[r²SCAN with HSE06 band edges] ZrSiO4 (I41/amd), Ta on Zr's site (remark: such peaks were too low in GaN; this method missed its lab check on levels): emission peak if radiative (hole capture at charge 0) = 3.93 eV
[PBEsol ΔSCF on r²SCAN+rVV10 geometries] bare TiN(100) surface, P atom (in C4H10O3P; bonded to 3 O and C) of reacted BuPO3H2 (split into C4H10O3P (on Ti) and H (on Ti)), adsorption density 0.56 nm⁻² (remark: not checked against measurements; other products may be lower; the hole is probably overscreened in this small cell): core-level P 2p3/2 binding-energy shift (relative to P bonded to 3 O and C in gaseous BuPO3H2, after adding the adsorbate-free surface's work function) = -2.95 eV
[HSE] ordered Ga₀.₁₂₅Al₀.₈₇₅N (Cm), calcium on the aluminum site, alloy with ordered site occupancy, 2a crystallographic site with 4 adjacent nitrogen atoms, 1.90 Å away on average (remark: a lower state may be missing; the host's gap may be too narrow; not checked against measurements): transition level above valence band (+1/0) = 0.40 eV, transition level below conduction band (+1/0) = 4.83 eV, transition level above valence band (0/-1) = 0.95 eV, transition level below conduction band (0/-1) = 4.28 eV
[r²SCAN + T-matrix and Boltzmann transport] monoclinic Ga₂O₃, niobium on the gallium site, on the octahedral Ga site, q = +1, 1 unpaired e⁻, free-carrier scattering neglected, Nd = 1×10²⁰ cm⁻³, averaged over directions (remark: this method missed its lab check on dopants that give free carriers; the defect's scattering is probably a little low; leaves out scattering by the defect's spin or reorientation): lattice thermal conductivity at 300 K (free paths limited by boundaries to 20 nm) = 5.73 W/(m K), lattice thermal conductivity at 300 K (free paths limited by boundaries to 100 nm) = 9.22 W/(m K), lattice thermal conductivity at 300 K (free paths limited by boundaries to 1000 nm) = 14.0 W/(m K)
[r²SCAN+rVV10] AlF₃/α-AlF₃(011̄2) with one AlF₃ unit added, ligand transfer F* + B(CH3)3 → CH3* + BF(CH3)2, which hands CH3 to the added Al atom (originally bonded to 5 F), cell area 1.92 nm² (remark: not checked against measurements): adsorption energy before reaction (negative if bound) = -0.73 eV, reaction energy (from the separated reactants to the adsorbed products, before desorption) = -0.04 eV, reaction energy (from the separated reactants to the separated products, in the surface's lowest form found) = 0.22 eV
[r²SCAN] B2 Zr1 (P6/mmm), interstitial iron (remark: not checked against measurements; may not be converged with the cell's size; it pushes an atom of B off its site): solution energy (against bulk Fe) = 7.40 eV
[ωB97M-V/SMD//B3LYP-D4] second reaction intermediate for cleavage of the Si–N bond in Si(NH₂)(OH)₂-N(SiH₃)₂ (silicon nitride cluster model) by H₂PO₄⁻ in aqueous solution, 3 further explicit waters, etchant at 1 mol/L, associative path; at this point: adduct: Si-N Wiberg bond order (bond to the leaving group) = 0.40, intrinsic atomic orbital charge on the central Si = 1.84 e, intrinsic atomic orbital charge on the leaving N = -1.11 e
[r²SCAN] diffusion of the pair of substitutional Cl and a vacancy on Al sites along the coincidence interface of Al-terminated θ-CuAl2(001) with O-terminated α-quartz SiO2(0001), 3:5 coincidence cell, rotation angle 15°, SiO₂ strained by 3.5% and -0.4% (remark: this method missed its lab check; an idealized interface): migration barrier (along [010]) = 3.17 eV, migration barrier (along [-100]) = 3.17 eV, migration barrier in the easiest direction minus the bulk's = 1.95 eV, migration barrier in the easiest direction minus the bulk's, plus the segregation energy = -1.56 eV
[GGA-PBEsol] (101) surface of α-cristobalite SiO₂ with 4.9 Q³ silanols/nm², band of the rock of CH3 bonded to Si (the highest in wavenumber of 3 such; 3 modes per cell) at the reacting site after the step Hf-O-H* + SiMe3(NMe2) → Hf-O-SiMe3* + HNMe2 (earlier: HfCl4 binds at O-H and loses Cl as HCl, then H2O replaces the grafted group's Cl with OH, releasing HCl (three times)), simulation cell of 1.6 nm² (remark: not checked against measurements; another conformer than in r2SCAN+rVV10; a dipole slope is far from the other methods'; the product may have lower forms): infrared intensity (per cell, field normal to the surface) = 91 km/mol
[r²SCAN with a full core hole] Ga-Zn-O in the amorphous phase (Ga:Zn at. ratio 2:1), O atom (neighbours Ga at 1.90 Å (which has 4 O), Ga at 1.90 Å (4 O), Ga at 2.01 Å (5 O), Zn at 2.22 Å (5 O); 2.72 Å from the defect) at an O vacancy (charge +2; the missing O was bonded to 2 Ga and 1 Zn; nearest metals Zn at 2.4 Å, Ga at 2.5 Å, Ga at 2.8 Å, Ga at 2.9 Å and Zn at 3.3 Å), 1 eV smearing, energy calibration from the experimental ZnO peak position (remark: such values missed their lab check; a learned potential made the glass): onset of the O K-edge absorption (where the cross-section reaches 0.25 Mb) = 532.92 eV, centroid of the O K-edge absorption (over 528 to 548 eV) = 538.82 eV, peak energy of the O K-edge absorption (1st of 4 peaks) = 534.5 eV, peak energy of the O K-edge absorption (2nd of 4 peaks) = 537.3 eV, peak energy of the O K-edge absorption (3rd of 4 peaks) = 539.4 eV, peak energy of the O K-edge absorption (4th of 4 peaks) = 543.0 eV
[RPBE on r²SCAN geometries] Cu (Fm3̄m), vacancy-mediated migration of beryllium, substitutional on the Cu site, paired with V_Cu (remark: not checked against measurements): migration barrier (in all three dimensions) = 0.56 eV, top of the highest hop in which the guest moves (above the lowest guest-vacancy pair) = 0.56 eV, solute-vacancy binding energy (positive if they attract) = 0.02 eV
[HISS] wurtzite AlN (P6₃mc), interstitial oxygen, total magnetic moment 1 μB for q = +1 and 0 μB for q = 0 (remark: the same atoms are lower as another defect; such values missed their lab check): relaxation energy (charge +1, from the geometry of charge 0) = 1.66 eV, Huang Rhys factor (charge +1, from the geometry of charge 0) = 36, effective phonon energy (charge +1, along the +1/0 configuration coordinate) = 43 meV, relaxation energy (charge 0, from the geometry of charge +1) = 1.40 eV, Huang Rhys factor (charge 0, from the geometry of charge +1) = 24, effective phonon energy (charge 0, along the +1/0 configuration coordinate) = 53 meV
[PBEsol on HSE06 geometries] cubic Y2O3 (Ia-3), interstitial O next to interstitial O, charge +1, spin 1/2, about C1 symmetry, nucleus: O with 4 Y at 2.22 to 2.35 Å, 2.95 Å from the atom with the most spin: isotropic ¹⁷O hyperfine coupling a = -1.89 MHz, axial ¹⁷O hyperfine coupling b (A∥ = a + 2b) = -4.48 MHz, quadrupole coupling eQVzz/h of ¹⁷O = 0.85 MHz, net spin on the atom (in its Voronoi cell) = 0.028 electrons
[r²SCAN+rVV10//rev-vdW-DF2] the reaction Zr(CH3O)* + H* → Zr* + CH3OH* on Al-terminated D023-ZrAl3(110) (remark: the same calculation in rev-vdW-DF2 missed its lab check; the saddle is only one stage's, and another may be higher; DFT didn't follow the whole path): activation barrier from the separately adsorbed reactants = 2.19 eV
[r²SCAN] oxygen interstitial close to the amorphous SiO₂/amorphous InGaZnO₄ interface, 1.8 Å inside a-SiO₂ from interface 1, Si coordination number 2 (q = +2) and 2 (q = -2) (remark: one site in one model; the same calculation in HSE06 missed its lab check): effective correlation energy U (charge -1) = 0.33 eV
[RPBE ΔSCF on r²SCAN+rVV10 geometries] bare W(110), O atom (bonded to 2 H, and to W of the surface) of intact adsorbed H2O, coverage 0.88 per nm² (remark: its lab check passed, but had no case like this): core-level O 1s binding energy (from the Fermi level, calibrated to one measured line) = 533.66 eV